Calculated properties

compound  space group  system  functional  remark  energy of formation [eV]
TiTaSi4  F222, No. 22  neutral tantalum-site vacancy, supercell size: 36 atoms, reference: pure elements  PBEsol  -  3.6
Ba2H3NO6  P-62m, No. 189  neutral hydrogen-site vacancy, supercell size: 24 atoms, reference: pure elements  MACE-MPA-0 (machine-learned potential)  -  2.8
TlCuZrN2  P-4m2, No. 115  neutral interstitial zirconium, supercell size: 40 atoms, reference: pure elements  LDA  doubtful: it includes the strain energy of another functional's geometry  -3.3
Ta3Ni2Si  Fd-3m, No. 227  neutral silicon-site vacancy, supercell size: 24 atoms, reference: pure elements  MACE-MPA-0 (machine-learned potential)  -  3.6
Pb3ZrTi2O9  Pm, No. 6  neutral lead-site vacancy (6-fold site), supercell size: 30 atoms, reference: pure elements  PBEsol  -  3.8
ZrTiNO  R3m, No. 160  neutral antisite titanium on the zirconium sublattice, supercell size: 28 atoms, reference: pure elements  PBEsol  -  0.0
NbSiAs  P4/nmm, No. 129  neutral arsenic-site vacancy, supercell size: 24 atoms, reference: pure elements  PET-OMAD-S (machine-learned potential)  -  2.3
ZrTaS4  -  neutral antisite sulfur on the tantalum sublattice in a sheet, supercell size: 36 atoms, reference: pure elements  SevenNet-l3i5 (machine-learned potential)  -  4.4
SnGeSSe3  P3m1, No. 156  neutral antisite selenium on the tin sublattice, supercell size: 24 atoms, reference: pure elements  PBE+D3(BJ)  -  1.3
SnSi2Ge3  P3m1, No. 156  neutral germanium-site vacancy (next to 1 Si and 3 Sn), supercell size: 24 atoms, reference: pure elements  MACE-MPA-0 (machine-learned potential)  -  0.7
ordered MgS0.25Se0.75  R3m, No. 160  neutral magnesium-site vacancy (site 2 of 4), supercell size: 32 atoms, reference: pure elements  revPBE  doubtful: it includes the strain energy of another functional's geometry  4.6
MoTe2  -  neutral Mo-on-Te antisite (site 1 of 2) in a sheet, 36-atom cell, Te-rich  PET-MAD-S 1.6 (machine-learned potential)  -  4.3
Ta3B2  P4/mbm, No. 127  neutral tantalum-site vacancy (12-fold site), B-rich environment, 30 atoms per supercell  LDA  doubtful: it includes the strain energy of another functional's geometry  2.8
In2AlP2As  P-3m1, No. 164  neutral aluminum-site vacancy, supercell size: 24 atoms, reference: pure elements  MACE-MPA-0 (machine-learned potential)  -  2.4
fcc titanium  -  neutral nitrogen interstitial defect, supercell size: 27 atoms, reference: pure elements  r2SCAN  -  -4.3
TiNbO4  P-42_1m, No. 113  neutral antisite titanium on the niobium sublattice, supercell size: 24 atoms, reference: pure elements  SevenNet-l3i5 (machine-learned potential)  -  -1.9